Computed values

formula & case & theory & remark & Hirshfeld charge of the Sb atom (in the fourth atomic layer (between the dimer rows)) [e] & Hirshfeld charge of the Sb atom (in the sixth atomic layer) [e] & Hirshfeld charge of the Sb atom (in the ninth atomic layer) [e] \\
\hline
Si(001)-2×1 whose top layer is P, clean & neutral Sb atom on Si's site, 2.36 nm² supercell & r2SCAN+rVV10 & a carrier lies partly on the slab's underside; a state is metallic, and so sensitive to the k-mesh & 0.15 & 0.14 & 0.14 \\